With r2SCAN, we obtain for TiVN2 [Fd-3m, cubic] a formation energy of -1.6 eV/atom.
Calculations on Dy2MgS4 [Fd-3m] with r2SCAN yield a formation energy of -2.2 eV/atom.
With r²SCAN+rVV10, we obtain for HgGe2Bi2 [P21/m] a formation energy of 0.1 eV/atom.
With r²SCAN+U+rVV10, we obtain for InCrBr7 [P-1] a formation energy of -0.9 eV/atom.
Calculations on Bi2TeSe6 [C2/m, monoclinic] with r²SCAN+rVV10 yield a formation energy of -0.2 eV/atom.
With r2SCAN, we obtain for CuGa2VN4 [P-3m1, trigonal] a formation energy of -0.4 eV/atom.
With r2SCAN, we obtain for AlSeF7 [P1, triclinic] (without spin polarization) a formation energy of -2.7 eV/atom.
Calculations on Ga2ZrO3 [P2_1/c, monoclinic] with r2SCAN yield a formation energy of -2.4 eV/atom.
Calculations on Ca2Bi2(PO4)3Cl [P1, triclinic] with r2SCAN yield a formation energy of -2.5 eV/atom.
Calculations on CuAlSn2 [Cmce, orthorhombic] with r2SCAN yield a formation energy of 0.0 eV/atom.
With r2SCAN, we obtain for Ba2Cl3F13 [R-3] a formation energy of -1.8 eV/atom.
With r²SCAN+rVV10, we obtain for HfTiSe3 [R-3, rhombohedral] a formation energy of -1.4 eV/atom.
Calculations on NiTe3O8 [Ia-3, cubic] with HSE06+D3 yield a formation energy of -0.8 eV/atom.
With r2SCAN, we obtain for La2Sn2Te [I4/mmm] a formation energy of -1.2 eV/atom.
Calculations on GeSeS [P-4, tetragonal] with r²SCAN+rVV10 yield a formation energy of -0.3 eV/atom.
Calculations on Sn2VO3(BO3) [P-1] with r²SCAN+rVV10 yield a formation energy of -2.2 eV/atom.
Calculations on GaMo3O6 [C2/m, monoclinic] with r2SCAN yield a formation energy of -1.8 eV/atom.
Calculations on ZrRuF8 [P-1] with r²SCAN+rVV10 yield a formation energy of -3.0 eV/atom.
With r2SCAN, we obtain for InGa5N4 [P3m1, trigonal] a formation energy of -0.5 eV/atom.
Calculations on LuCrCoSi2 [P4/nmm, tetragonal] with r2SCAN yield a formation energy of -0.6 eV/atom.
With r²SCAN+rVV10, we obtain for SO2 [Aea2, orthorhombic] a formation energy of -1.1 eV/atom.
Calculations on Y3ScO6 [Ia-3, cubic] with r2SCAN yield a formation energy of -3.8 eV/atom.
Calculations on Cr3Ni3Pd [P4/mmm, tetragonal] with r2SCAN yield a formation energy of 0.0 eV/atom.
With r2SCAN, we obtain for MnInAl2 [P4/nmm, tetragonal] a formation energy of -0.2 eV/atom.
Calculations on Fe5N [Pmma] with r2SCAN yield a formation energy of 0.0 eV/atom.
With r²SCAN+U, we obtain for Cu2MnTiO6 [P2/m] a formation energy of -1.8 eV/atom.
Calculations on Ga3ZrO6 [P2_1/c, monoclinic] with r2SCAN yield a formation energy of -2.4 eV/atom.
Calculations on V2SiO4 [Fd-3m] with r²SCAN+U yield a formation energy of -2.6 eV/atom.
Calculations on GdIn3O6 [P21/c] with r2SCAN yield a formation energy of -2.3 eV/atom.
Calculations on Ta7C [C2/m, monoclinic] with r2SCAN yield a formation energy of -0.2 eV/atom.
Calculations on NaCdOF [P4/mmm, tetragonal] with r²SCAN+rVV10 yield a formation energy of -2.1 eV/atom.
Calculations on La21Mn8Sn7C12 [Fm-3m] with r2SCAN yield a formation energy of -0.5 eV/atom.